{"formula": "Cu3Se2Br", "sg": "Cc", "xc": "r²SCAN", "electrons per atom (filled shells, Cu 3d)": 9.6, "band centre from the Fermi level (filled shells, Cu 3d) [eV]": -2.22, "electrons per atom (filled shells, Se 4p)": 4.8, "band centre from the Fermi level (filled shells, Se 4p) [eV]": -3.19, "electrons per atom (filled shells, Br 4p)": 5.5, "band centre from the Fermi level (filled shells, Br 4p) [eV]": -4.10}
{"formula": "Tl2TeI2Cl4", "sg": "I4/m", "xc": "r2SCAN+rVV10", "electrons per atom (filled shells, Tl 6s)": 2.0, "band centre from the valence band top (filled shells, Tl 6s) [eV]": -3.77, "electrons per atom (filled shells, Tl 6p)": 0.8, "electrons per atom (filled shells, Te 5s)": 2.0, "band centre from the valence band top (filled shells, Te 5s) [eV]": -10.93, "electrons per atom (filled shells, Te 5p)": 2.8}
{"formula": "TlBH4", "sg": "F-43m", "xc": "r²SCAN", "electrons per atom (filled shells, H 1s)": 1.0, "band centre from the valence band top (filled shells, H 1s) [eV]": -2.89}
{"formula": "K2YScS4", "sg": "P2/m", "xc": "r²SCAN", "electrons per atom (filled shells, K 3p)": 6.0, "band centre from the valence band top (filled shells, K 3p) [eV]": -13.02, "electrons per atom (filled shells, Y 4d)": 1.8, "electrons per atom (filled shells, Sc 3d)": 1.5, "electrons per atom (filled shells, S 3p)": 5.0, "band centre from the valence band top (filled shells, S 3p) [eV]": -1.62}
{"formula": "LiCe2O2S2", "sg": "C2/m", "xc": "r²SCAN", "electrons per atom (filled shells, S 3p)": 4.7, "band centre from the Fermi level (filled shells, S 3p) [eV]": -2.47}
{"formula": "VOSe", "sg": "P3m1", "xc": "r2SCAN+rVV10", "electrons per atom (filled shells, V 3d)": 3.3, "band centre from the Fermi level (filled shells, V 3d) [eV]": -3.00, "electrons per atom (filled shells, O 2p)": 4.9, "band centre from the Fermi level (filled shells, O 2p) [eV]": -5.56, "electrons per atom (filled shells, Se 4p)": 4.2, "band centre from the Fermi level (filled shells, Se 4p) [eV]": -3.42}
{"formula": "C6H18FeHgN4S5Sb2", "sg": "P-1", "xc": "r2SCAN+rVV10", "electrons per atom (filled shells, Fe 3d)": 6.3, "band centre from the valence band top (filled shells, Fe 3d) [eV]": -2.96, "electrons per atom (filled shells, Sb 5s)": 1.8, "band centre from the valence band top (filled shells, Sb 5s) [eV]": -9.24, "electrons per atom (filled shells, Sb 5p)": 2.1, "band centre from the valence band top (filled shells, Sb 5p) [eV]": -3.97}
{"formula": "SrZnCo(PO4)2", "sg": "P-1", "xc": "r2SCAN+U", "electrons per atom (filled shells, Zn 3d)": 9.9, "band centre from the valence band top (filled shells, Zn 3d) [eV]": -4.80, "electrons per atom (filled shells, Co 3d)": 7.2, "band centre from the valence band top (filled shells, Co 3d) [eV]": -2.40, "electrons per atom (filled shells, P 3p)": 1.0, "band centre from the valence band top (filled shells, P 3p) [eV]": -5.62}
{"formula": "LaIBr2", "sg": "Cmcm", "xc": "r2SCAN+rVV10", "electrons per atom (filled shells, La 5d)": 1.7, "electrons per atom (filled shells, La 4f)": 0.2, "band centre from the valence band top (filled shells, La 4f) [eV]": -1.63, "electrons per atom (filled shells, I 5p)": 5.3, "band centre from the valence band top (filled shells, I 5p) [eV]": -1.25, "electrons per atom (filled shells, Br 4p)": 5.3}
{"formula": "Cs2CdP2O7", "sg": "Pnma", "xc": "r²SCAN", "electrons per atom (filled shells, Cs 5p)": 6.0, "band centre from the valence band top (filled shells, Cs 5p) [eV]": -6.28, "electrons per atom (filled shells, Cd 4d)": 9.9, "band centre from the valence band top (filled shells, Cd 4d) [eV]": -6.08, "electrons per atom (filled shells, P 3p)": 1.1, "band centre from the valence band top (filled shells, P 3p) [eV]": -4.94}
{"formula": "Cs2KTlF6", "sg": "C2/m", "xc": "r²SCAN", "electrons per atom (filled shells, Tl 6p)": 0.6, "band centre from the valence band top (filled shells, Tl 6p) [eV]": -2.25, "electrons per atom (filled shells, F 2p)": 5.7, "band centre from the valence band top (filled shells, F 2p) [eV]": -1.00}
{"formula": "BaSrPd2Tl4", "sg": "Amm2", "xc": "r²SCAN", "electrons per atom (filled shells, Tl 6p)": 2.1, "band centre from the Fermi level (filled shells, Tl 6p) [eV]": -2.38}